Calculated properties

compound & space group & system & theory & remark & result \\
\hline
monoclinic AgP2VS6 & P2/c & sheet, 1-layer & HSE06+D3(BJ) & not the ground state & highest spin moment of any atom 1.856 μ_B \\
wolframite-type NbScO4(0 1 0) slab & P2/c & 11.3 Å thick & DFT (r2SCAN) & doubtful: the cells may differ in a second way, such as a distortion that only some of them made, so their differences needn't come from the stated change & surface energy per unit area 1.0 J m⁻² \\